First-principles data

When BaGeBr4 in P4/nmm is calculated with rev-vdW-DF2, the directionally averaged hole effective mass (harmonic mean) is 0.922 m₀.
When MgMnSeTe in Pmm2 is calculated with WC, the directionally averaged hole effective mass (harmonic mean) is 0.850 m₀ and the max. atomic spin moment m_s is 4.039 μB.
We ran mBJ on MgCdHgSe3 in P3m1 ((11-20) in-plane biaxial strain of -0.8%) and found that its directionally averaged hole effective mass (harmonic mean) is 0.350 m₀.
We ran DFT-PBE on Hf2GeSiO8 in I-4 and found that its directionally averaged hole effective mass (harmonic mean) is 1.512 m₀.
We ran r2SCAN+rVV10 on Ga3Al2N5 in R3m (+1.5% biaxial strain parallel to (0001), zero out-of-plane strain) and found that its directionally averaged hole effective mass (harmonic mean) is 0.558 m₀.
We ran DFT-PBE on YScSi2O7 in C2/m (C2 order with 67% unlike pairs) (remark: doubtful) and found that its directionally averaged hole effective mass (harmonic mean) is 2.463 m₀.
When cubic perovskite cesium triiodogermanate is calculated with DFT-PBEsol (remark: doubtful: the gap is so narrow that the bands may be inverted), the directionally averaged hole effective mass (harmonic mean) is 0.028 m₀.
When Mg4HfSiO8 in C2/m is calculated with DFT-r2SCAN (remark: doubtful), the directionally averaged hole effective mass (harmonic mean) is 3.243 m₀.